Calculated properties

According to DFT (r2SCAN), Co8 Mn4 Ta1 V3 [Pm-3m] has a DOS within ~0.4 eV of E_F of 0.536 states/eV per atom, a spin polarization near E_F of 72.16 %, a maximum atom-resolved spin moment of 3.507 Bohr magnetons and a mixing enthalpy with respect to Fm-3m TaMnCo2 and Fm-3m VMnCo2 of 5.860 meV/atom.

According to HSE06+D3, HgC4N2H4Br2 [C2/m] has a calculated largest E_g near the Fermi energy of 3.575 eV and a calculated E_gap (HOMO-LUMO) of 3.575 eV.

According to PET-OMat-S (machine-learned potential), ordered EuSe1.5S0.5 [Imm2] has a cell volume per atom of 27 Å^3/atom.

According to MACE-MPA-0 (machine-learned potential), ordered Mg0.25Cd0.25Zn0.5O [I-4m2] has a VRH shear modulus G of 60.06 GPa, a Hill Young's modulus E_H of 158.8 GPa, an elastic stiffness coefficient c11 of 202.3 GPa, an elastic stiffness coefficient c12 of 106.5 GPa, an elastic stiffness coefficient c13 of 122.7 GPa and an elastic stiffness coefficient c33 of 233.6 GPa.

At the BEEF-vdW level, the (010) surface plane of ordered Bi2S1.5Se1.5 [Pmc21] (t_film = 11.5 Å) (remark: doubtful: it includes the strain energy of another functional's geometry) shows an E_surf of 0.2 J m-2.

According to DFT (r2SCAN), a sheet of WMoTe3Se (remark: doubtful) has an E_vac − E_VBM of 4.9 eV.

According to PET-MAD-S 1.6 (machine-learned potential), the neutral germanium vacancy (site 6 of 8) in Ge8 Si1 Sn5 [Cm] (vs. pure elements, 42 atoms/cell) has an E_form of 1.6 eV.

At the DFT (r2SCAN) level, the (101) surface plane of ordered Ge0.8Si0.2 [I41/amd] (hydrogen-terminated film, 11.8 Å thick) shows an electron affinity (EA) of 3.4 eV.

At the hybrid DFT (HSE06) level, the (110) surface plane of As2 B1 Rb3 [C2/c] (t_film = 6.5 Å) shows a mean distance to the closest neighbouring atom of 2.590 Å, a geometric slab thickness excluding atomic radii of 4.679 Å and a smallest interatomic separation of 1.862 Å.

At the r²SCAN+D4 level, the (11-20) surface of Cd2ZnSSe2 [P3m1] (6.2 Å film) shows an E_surf of 0.5 J m-2.

According to DFT (r2SCAN), the (11-20) surface of KCuSe [P63/mmc] (6.2 Å film) has a calculated band gap E_g of 2.0 eV.

According to r²SCAN+SOC, the (110) surface plane of Ag1 Cu1 La1 Y1 [F-43m] (t_film = 5.1 Å) has an electron work function of 2.9 eV.

At the DFT (r2SCAN) level, ordered Rh2Al0.5Ga1.5Ge [Cm] shows an average bond length from Ga to its 11 closest atoms of 2.788 Å and an average bond length from Al to its 11 closest atoms of 2.768 Å.

At the DFT-PBEsol level, the (110) surface plane of Ag2 La3 Zn1 [P4/mmm] (t_film = 5.3 Å) shows a DOS within ~0.2 eV of E_F of 1.584 states/eV per atom.

According to DFT (r2SCAN), a neutral H vacancy (9-fold site) in GdH3 [P-3c1] (24-atom cell, Gd-rich) (remark: doubtful: it includes the strain energy of another functional's geometry) has an E_form of 0.0 eV.

At the hybrid DFT (HSE06) level, arsenic replacing tin (site 1 of 6) in ordered Sn0.6Ge0.4 [C2] (site fraction 1/18) shows a DOS within ~0.4 eV of E_F of 0.134 states/eV per atom.

At the DFT (r2SCAN) level, the (100) surface plane of Mo1 W5 [C2/m] (t_film = 9.5 Å) shows an E_surf of 4.4 J m-2.

At the r²SCAN+SOC level, the (001) surface of CuGaOS [P21/c] (5.9 Å film) shows an E_vac − E_VBM of 5.9 eV.

According to hybrid DFT (HSE06), the neutral silicon vacancy (next to 3 Nb, 5 Si, 1 Ta and 1 W) in Nb1 Si6 Ta1 W1 [Fmm2] (vs. pure elements, 27 atoms/cell) (remark: doubtful: it includes the strain energy of another functional's geometry) has an E_form of 3.4 eV.

According to DFT (r2SCAN), La substituting for Y in YB4 [P4/mbm] (1 in 8) has a unit-cell edge length a of 7.131 Å, a lattice parameter c of 4.041 Å, a mean distance between the dopant and its 18 nearest neighbours of 2.854 Å and a relative change in volume per atom of 1.379 %.

According to DFT-PBEsol, the (110) surface plane of β-lead dioxide (t_film = 10.6 Å) has an E_vac − E_VBM of 7.3 eV.

According to N12-SX, a two-dimensional crystal of Pt3 S5 Se1 [Cm] (2 monolayers) (remark: doubtful) has an E_vac − E_VBM of 5.8 eV.

At the r²SCAN0 level, Al3 As1 P1 Sb1 [P3m1] (at a (0001) biaxial strain of +2.4%, indices referred to the ordered structure's axes) shows a calculated largest E_g near the Fermi energy of 2.257 eV and a calculated E_gap (HOMO-LUMO) of 2.257 eV.

According to r²SCAN+SOC, the (110) surface plane of Ag1 Au1 Sr1 [Pnma] (t_film = 7.9 Å) has an electron work function of 3.3 eV.

At the hybrid DFT (HSE06) level, the (11-20) surface plane of C1 Rh1 Ti2 [R-3m] (t_film = 5.9 Å) shows a calculated band gap E_g of 0.0 eV.

According to PET-OMAD-S (machine-learned potential), the neutral tellurium vacancy (next to 3 Cd and 1 Hg) in ordered Cd0.5Hg0.5S0.5Te0.5 [R3m] (vs. pure elements, 32 atoms/cell) has an E_form of 1.3 eV.

According to r²SCAN+SOC, the (110) surface of SrHN [I4mm] (15.9 Å film) has an E_surf of 0.3 J m-2.

At the optB86b-vdW level, Hf2 N1 Ti2 [Cmmm] (remark: doubtful: it includes the strain energy of another functional's geometry) shows an E_f of -0.8 eV/atom.

According to DFT (LDA), arsenic replacing selenium (site 3 of 3) in ordered WSe1.5Te0.5 [P-6m2] (site fraction 1/18) (remark: doubtful) has a calculated largest E_g near the Fermi energy of 0.307 eV.

According to DFT-PBEsol, Cu substituting for Ag (site 1 of 2) in Ag6InSb [P-6m2] (1 in 18) (remark: doubtful) has a substitution energy E_sub of 0.3 eV.

According to DFT-PBEsol, the neutral nitrogen vacancy in Ca2 N1 Sb1 Zn1 [P4/mmm] (30 atoms/cell) has a DOS within ~0.4 eV of E_F of 0.160 states/eV per atom.

At the BEEF-vdW level, the (11-20) surface of Zr2SbP [P63/mmc] (9.5 Å film) (remark: doubtful: it includes the strain energy of another functional's geometry) shows an E_surf of 1.6 J m-2.